Simulation summary

InGa3Al4N8 [P3m1], at 6 GPa
functional: HSE06
CBM effective mass: 0.39 m0

ordered Ga₀.₂Al₀.₈As₀.₄Sb₀.₆ [I4̄m2], -1.5% biaxial strain in the (001) plane, other dimensions held
functional: PBEsol
remark: doubtful
CBM effective mass: 0.18 m0

Cu₂Lu₂PbS₆Sr [Amm2], -0.75% uniaxial strain along [100]
functional: HSE06
remark: doubtful
CBM effective mass: 0.61 m0

AlMgNbRu [F4̄3m]
functional: N12
CBM effective mass: 0.33 m0

Ag2ZnGeS4 [I-42m]
functional: BEEF-vdW
CBM effective mass: 0.14 m0

ordered AlP₀.₂As₀.₆Sb₀.₂ [Imm2]
functional: optB86b-vdW
remark: doubtful
CBM effective mass: 0.36 m0

N [C2/m], at 0.5 GPa
functional: r2SCAN+D3(BJ)
CBM effective mass: 1.78 m0

ordered Ga₀.₆Al₀.₄As [I4̄m2], -1.5% uniaxial strain along [100]
functional: r²SCAN
CBM effective mass: 0.10 m0

As₃BrCl₁₄ [I4/m]
functional: r²SCAN
CBM effective mass: 0.44 m0

Cl₈Hg₂In₂Pd [C2/m]
functional: r2SCAN+rVV10
remark: doubtful
CBM effective mass: 1.95 m0

H₈Si [I4̄m2], at 1 GPa
functional: HSE06+D3
remark: doubtful
CBM effective mass: 0.73 m0

BaNbO₆PbSc [R3]
functional: revTPSS
CBM effective mass: 0.82 m0

double perovskite AgAuCl₆Cs₂ [I4/mmm], +2.4% uniaxial strain along [001], other dimensions held
functional: rSCAN
CBM effective mass: 0.35 m0

C₂N₄O₄Se₃ [C2/c], on the lattice of C2N4O4S3
functional: r²SCAN
CBM effective mass: 2.28 m0

MoO₈Ta₂ [Cmm2], +4.5% shear strain between [010] and [001]
functional: PBEsol
remark: doubtful: the cells may differ in a second way, such as a distortion that only some of them made, so their differences needn't come from the stated change
CBM effective mass: 0.65 m0

Pb2ZrSnO6 [Pmm2], +2% biaxial strain in the (001) plane, other dimensions held
functional: r²SCAN
CBM effective mass: 0.37 m0

AlLu₂O₆Sc [C2/m], +1.5% uniaxial strain along [010]
functional: PBEsol
CBM effective mass: 0.54 m0

Ag₂Ga₂S₅Zn [Cm], -1.5% biaxial strain in the (001) plane
functional: PBEsol
CBM effective mass: 0.14 m0

BeCd₇S₆Se₂ [P3m1]
functional: PBEsol
CBM effective mass: 0.12 m0

BrNTi [R3̄m], +1.5% biaxial strain in the (0001) plane, other dimensions held
functional: TASK
remark: doubtful: the differences between the cells may be largely numerical noise or rounding
CBM effective mass: 1.27 m0

C₆H₈B₂Te₄ [P1̄], at 2 GPa
functional: r2SCAN+D3(BJ)
CBM effective mass: 0.88 m0

Br₄Rb₂S [I4/mmm]
functional: PBEsol+D3
CBM effective mass: 0.61 m0

AlB₂Ga₂N₅ [R3m], at 6 GPa
functional: vdW-DF3-opt2
CBM effective mass: 0.43 m0

BeCu₂F₄ [I4̄2m]
functional: PBEsol
remark: doubtful: the gap is so narrow that the bands may be inverted
CBM effective mass: 0.72 m0